{"formula": "Ba3SrSi2S8", "sg": "C2", "xc": "HISS", "remark": "doubtful", "hole effective mass (harmonic mean over directions) [mₑ]": 1.371}
{"formula": "B2 CoAl", "sg": "No. 221", "case": "[110]–[001] shear strain: +1.2%", "xc": "GW (G0W0@PBEsol)", "DOS near EF (about ±0.2 eV) [states/eV per atom]": 0.412, "average electron speed at the Fermi level [10⁵ m/s]": 2.523}
{"formula": "CdI2-type SiS2", "case": "+1% [11-20] uniaxial strain", "xc": "PBEsol+D3(BJ)", "computed energy band gap [eV]": 1.0}
{"formula": "cubic Ba2TiPdO6", "sg": "No. 225", "xc": "DFT-PBEsol", "bulk modulus K [GPa]": 171}